DFT results

Within DFT-r2SCAN, Sc2CoGaSe [P4/nmm] is found to have an average atomic basin volume of scandium from Bader analysis of 11.8 Å3, an average atomic basin volume of cobalt from Bader analysis of 14.3 Å3, an average atomic basin volume of gallium from Bader analysis of 21.9 Å3 and an average atomic basin volume of selenium from Bader analysis of 30.5 Å3.

Within DFT-r2SCAN, Sc2Ni2Ge3 [Cmcm] is found to have a Ni–Ge nearest-neighbor distance of 2.34 angstrom, a Sc–Ni nearest-neighbor distance of 2.75 angstrom and a Sc–Ge nearest-neighbor distance of 2.79 angstrom.

Within DFT-r2SCAN, Ti8CrSb2 [Immm] is found to have a Vzz at the Cr nucleus of 4.97 ×10²¹ V/m², a (Vxx − Vyy)/Vzz at the Cr site of 0.62, a Cr quadrupolar coupling magnitude of 18.0 MHz, a max. NQR freq. (Cr) of 9.58 MHz, a Vzz at the Sb nucleus of 4.52 ×10²¹ V/m² and a (Vxx − Vyy)/Vzz at the Sb site of 0.62.

Within DFT-r2SCAN, LiNi4Al3 [P4/mmm] is found to have an average atomic basin volume of lithium from Bader analysis of 2.9 Å3, an average atomic basin volume of nickel from Bader analysis of 18.0 Å3 and an average atomic basin volume of aluminum from Bader analysis of 5.7 Å3.

Y2Zn5Al3 [Ibam] was studied in DFT-r2SCAN, where its enthalpy of formation equals -0.41 eV per atom.

La2Ir3PtGa4 [P-4m2] was studied in DFT-r2SCAN, where its 11 component of the elastic stiffness tensor in Voigt notation equals 189 GPa, its 12 component of the elastic stiffness tensor in Voigt notation equals 109 GPa, its 13 component of the elastic stiffness tensor in Voigt notation equals 121 GPa, its 33 component of the elastic stiffness tensor in Voigt notation equals 199 GPa, its 44 component of the elastic stiffness tensor in Voigt notation equals 44.0 GPa and its 66 component of the elastic stiffness tensor in Voigt notation equals 34.5 GPa.

Within DFT-r2SCAN, KErP4O12 [P21] is found to have a hole effective mass along the b axis of 2.7 m0, a m*h (19° off [10−1]) of 6.4 m0 and an effective mass of holes at 23° to the bc-plane normal of 25 m0.

HoIr2Si2 [P4/nmm] was studied in DFT-r2SCAN, where its ε″ (interband, 0.5 eV) equals 42, its ε″ (interband, 0.75 eV) equals 32, its ε″ (interband, 1 eV) equals 39, its ε″ (interband, 1.25 eV) equals 28, its ε″ (interband, 1.5 eV) equals 17 and its ε″ (interband, 2 eV) equals 16.

trigonal Na4Ti5O12 was studied in r²SCAN shifted to the HSE06 gap, where its refractive index extrapolated to infinite wavelength equals 2.12, its optical dielectric constant equals 4.51, its RI at 589 nm equals 2.20, its long-wavelength birefringence equals 0.058, its Δn(589 nm) equals 0.071 and its Abbe number equals 21.

Within r²SCAN+rVV10, Cs2AuZnO [P21/m] is found to have a Vzz at the Zn nucleus of -13.8 ×10²¹ V/m², a (Vxx − Vyy)/Vzz at the Zn site of 0.74, a Zn quadrupolar coupling magnitude of 40.8 MHz, a max. NQR freq. (Zn) of 11.2 MHz, a Vzz at the O nucleus of 4.26 ×10²¹ V/m² and a (Vxx − Vyy)/Vzz at the O site of 0.50.

V3Ru4Ga [Pmmm] was studied in DFT-r2SCAN, where its V–Ru nearest-neighbor distance equals 2.56 angstrom and its Ru–Ga nearest-neighbor distance equals 2.59 angstrom.

Within r²SCAN+rVV10 shifted to the HSE06 gap, C20H16F8I4O4 [P-1] is found to have a principal refractive index at 589 nm (22° from a) of 1.58, a n(589 nm, E nearly ⊥ ac) of 1.79 and an index of refraction at 589 nm for light polarized 7° from the c-axis of 1.91.